DFT results

crystal & space group & theory & theoretical bandgap energy [eV] \\
\hline
tetragonal NaBr$_{2}$Cl & P4/mmm, no. 123 & HSE06@PBE & 2.31 \\